[LDA] monoclinic La4N2O3 [C2/m, No. 12], (010) surface plane, 5.5 Å thick layer: electron affinity = 2.5 eV
[TM] orthorhombic HgZnSeTe [Pmn2_1, No. 31], (100) surface plane, 6.4 Å thick layer: electron affinity = 3.9 eV